Computed values

1. Si(100)-(2×1), with one H on each dimer atom, reaction Si-H* + MoCl5 → Si-MoCl4* + HCl at a full inhibitor layer of butylphosphonic acid (bound by BuPO3H2 + H* → PC4H10O3* + H2; 5.1 per nm²), 1.18 nm² cell, gas at 10 Pa: transition-state theory on rev-vdW-DF2//r2SCAN+rVV10 (remark: not checked against measurements; a surface atom is drawn up, over an unknown barrier; from a constrained structure, not a true saddle; its electronic state is in doubt; other bonds change too; with estimated vibrations) decadic logarithm of the rate coefficient in s⁻¹ for reaction out of the adsorbed state at 400 °C -17.6